crystal  space group  case  theory  remark  result
Sn4CoRuCa2  Amm2  +1% biaxial strain parallel to (001)  MACE-MPA-0 (machine-learned potential)  -  strain energy per atom 1.984 meV/atom; avg. in-plane stress (+ = tension) 1.433 GPa
SrBa3Ge2O6  P-3m1  -1% biaxial strain parallel to (10-10)  HSE06  -  c 6.936 Å; density 5.531 g/cm^3; average nearest-neighbor distance 2.132 Å; minimum distance from O to its nearest neighbors 1.840 Å; maximum distance from O to its first-shell neighbors 1.841 Å; out-of-plane strain normal to (10-10) 1.635 %
Zn5Ag  Cmmm  -2.4% biaxial strain parallel to (001)  PBEsol  -  electronic density of states near the Fermi level (within about 0.2 eV) 0.297 states/eV per atom; avg. in-plane stress (+ = tension) -3.062 GPa
YScSe2O6F2  Pm  -  TASK  doubtful  hole conductivity effective mass (directional harmonic mean) 2.139 mₑ
TiZr2S4Se2  P3m1  +2% axial strain in the [11-20] direction  r2SCAN+D3(BJ)  -  strain energy per atom 3.268 meV/atom; longitudinal stress in uniaxial tension (+) or compression (−) 2.399 GPa
Al2Ga2NAs3  P-4m2  +2.25% biaxial strain parallel to (001)  PET-MAD-S 1.6 (machine-learned potential)  -  average volume per atom 20.0 A^3/atom
Ti3ZrBi2P2  P3m1  P3m1 order with 27% unlike pairs  r2SCAN  -  calculated energy gap 0.00 eV
W5Te8  C2/m  -  r2SCAN  -  average volume per atom 24.1 A^3/atom
In3S4  Fd-3m  +2% biaxial strain in (001), no Poisson relaxation  r2SCAN  -  electronic density of states near the Fermi level (within about 0.4 eV) 0.339 states/eV per atom; avg. in-plane stress (+ = tension) 2.367 GPa
Zr3Ti3Sn2Ge  P-62m  -  PBEsol  -  average volume per atom 19.4 A^3/atom
ZnIr2Hf2  P4/mbm  -  AM05  -  electronic density of states near the Fermi level (within about 0.2 eV) 0.693 states/eV per atom
Ni2CuSn  P4/mmm  -  LDA  -  electronic density of states near the Fermi level (within about 0.2 eV) 0.532 states/eV per atom; mean Fermi velocity ⟨v_F⟩ 4.754 10⁵ m/s; ΔE (vs. Fm-3m phase) 20.15 meV/atom